- TbYAl8 (Imm2, no. 44): PBEsol volume 19 Å³/atom
- CrNb2CN2(010) surface (Imm2, no. 44), 8.6 Å film: r²SCAN density of states within about 0.2 eV of the Fermi level 0.377 states/eV per atom, spin polarisation near the Fermi level 27.14 %, largest spin moment on one atom 3.303 μB
- HfZr3O8 (Immm, no. 71): PBE lattice constant a 6.516 Å, lattice constant b 6.920 Å, lattice constant c 6.926 Å
- PtNiGeSi(100) surface (Pmn2_1, no. 31), 10.7 Å film: r²SCAN density of states at the Fermi level 0.302 states/eV per atom
- WO3 (P4/nmm), neutral O vacancy (next to 1 W), 32-atom cell: RPBE calculated widest gap near the Fermi level 0.771 eV, calculated gap between filled and empty levels 0.000 eV; vs expt.: undoped WO3 (phase not stated): band gap 2.7 eV (indirect, approximate)
- AlCl3, isolated sheet, under +1% of biaxial strain in its plane: PBEsol+D3(BJ) ionization energy 7.9 eV
- Li2ZnGe (F-43m), (110) surface, 4.3 Å film: LDA calculated band gap 0.0 eV
- Ag3Pt (Pm-3m, no. 221): PBEsol (remark: doubtful) density of states within about 0.2 eV of the Fermi level 0.298 states/eV per atom
- HfTi3N4 (P4/mmm, no. 123), C dopant on a N site (C_N) (next to 6 Ti), 12.5% C: PBE lattice constant a 3.082 Å, lattice constant c 8.695 Å, mean distance from the doped site to its 6 nearest neighbours 2.134 Å, change in volume per atom 0.868 %
- Cd3ZnS2Se2 (P3m1), Mg substituting for Zn, 1 in 4: PBEsol calculated widest gap near the Fermi level 0.719 eV, calculated gap between filled and empty levels 0.719 eV
- Mg2AsI(11-20) surface (R3m, no. 160), 8.8 Å film: HSE06 calculated smallest direct gap 2.084 eV
- GaAl5Sb3As3 (Pm, no. 6): mBJ hole mass (harmonic mean over directions) 0.239 m_e
- Sn4As3(10-11) surface (R-3m, no. 166), 3.5 Å film: PBE surface energy 0.5 J/m2
- MgZnO2 (R-3m, no. 166), neutral Mg-on-Zn antisite defect (Mg_Zn), under -1.5% of biaxial strain in the (0001) plane ({111} on the underlying cubic axes), 28-atom cell: HSE06+D3(BJ)-ATM calculated widest gap near the Fermi level 4.742 eV, calculated gap between filled and empty levels 4.742 eV; vs expt.: Mg0.5Zn0.5O (alloy): band gap 4.5 eV (film, metastable solid solution)
- Ga2AlAs2Sb(010) surface (Imm2, no. 44), 4.1 Å film: HSEsol electron affinity 3.7 eV
- FeB-type TiSi (Pnma, no. 62): SevenNet-0 (machine-learned potential) energy of formation -0.8 eV/atom; vs expt.: formation enthalpy -39.2 kcal/mol (orthorhombic)
- NaCuO2(100) surface (C2/m, no. 12), 5.7 Å film: PBE electron affinity 5.1 eV
- 4Ha-NbSe2, isolated sheet, 2 layers: LDA density of states within about 0.2 eV of the Fermi level 0.865 states/eV per atom
- sinoite (Si2N2O), S dopant on a N site (S_N), 1 in 12: PBEsol calculated widest gap near the Fermi level 2.752 eV, calculated gap between filled and empty levels 0.872 eV
- Hf3ZrAl12 (Amm2, no. 38): SCAN density of states within about 0.4 eV of the Fermi level 0.285 states/eV per atom
- Hf2Ti2NbC2N3 (Imm2, no. 44): LDA (remark: doubtful: it includes the strain energy of another functional's geometry) energy of mixing from Hf2Ti2NbN5 and Hf2Ti2NbC5 in the Imm2 structure -51.14 meV/atom
- PtSnMoSe6 (R3), sheet, 1 layer: rev-vdW-DF2 (remark: doubtful) mean electron mass 1.07 m_e
- WMoO6 (P4mm, no. 99): PBE volume 14 Å³/atom
- NbV2As (Ama2, no. 40): PET-OMAD-S (machine-learned potential) bulk modulus 178 GPa